DFT results

With the RPA on the spins' coupling (on r²SCAN+U's orbitals), we obtain for Li5Fe7O12 (P2/m) a RPA ferromagnetic stabilization energy of -18 meV per magnetic atom.
Calculations on Bi₃FeO₆ (#36) with the RPA on the spins' coupling (on r²SCAN+U's orbitals) (remark: too small to rank the orders) yield a RPA ferromagnetic stabilization energy of -4 meV per magnetic atom.